Calculated properties

We ran DFT (LDA) on C2SiW (space group Pmn2_1) (+2.25% biaxial strain in the (010) plane) and found that its calculated band gap is 0.00 eV.

We ran DFT-PBEsol on Au2ZnSnSe4 (space group I-42m) and found that its energy relative to the I-4 order is 15.11 meV/atom.

When Hg3SiTe (space group Pmmm) is calculated with MACE-MPA-0 (machine-learned potential) (remark: without LO-TO splitting), the top optical phonon is 214 cm-1.

When ordered In0.5Ga0.5N (space group P-4m2) is calculated with SevenNet-l3i5 (machine-learned potential), the elastic constant C44 is 95.42 GPa, the Poisson's ratio (Hill average) is 0.306, the Vickers hardness (empirical estimate) is 9.934 GPa, the longitudinal speed of sound in a polycrystal is 6.067 km/s, the transverse speed of sound in a polycrystal is 3.210 km/s and the elastic Debye temperature is 445.1 K.

When LiSbTi2S6 (space group R3) is calculated with PBE0, the calculated smallest direct gap is 1.915 eV.

We ran DFT (r2SCAN) on CdGeTe4Tl2 (space group I-42m) (+2% uniaxial strain along [001]) (remark: without LO-TO splitting) and found that its top optical phonon is 220 cm-1.

We ran DFT (LDA) on a sheet of ordered SnS1.5Se0.5 (remark: doubtful) and found that its ionization energy is 6.06 eV.

When Cu2S4ZnZr (space group I-4) is calculated with DFT-PBE (remark: without LO-TO splitting), the top optical phonon is 354 cm-1.

We ran PBE+D3(BJ) on ordered GaSe0.25S0.75 (space group P3m1) and found that its lattice constant a is 3.649 Å, its lattice constant c is 15.58 Å, its density is 4.196 g/cm³, its mean distance to the nearest neighbour is 2.387 Å, its shortest distance from Ga to its first shell of neighbours is 2.366 Å and its longest distance from Ga to its first shell of neighbours is 2.457 Å.

We ran revPBE on manganese(II) sulfide (space group Cmc2_1) (+1% uniaxial strain along [001]) and found that its net moment is 0.00 μB/atom.

When hexagonal diamond (carbon) (+1% biaxial strain in the (0001) plane) is calculated with DFT-PBEsol, the lowest optical phonon at the zone centre (negative if imaginary) is 510.0 cm⁻¹.

When a sheet of ordered In0.5Ga0.5S is calculated with DFT-PBEsol (remark: without LO-TO splitting), the top optical phonon is 326 cm-1.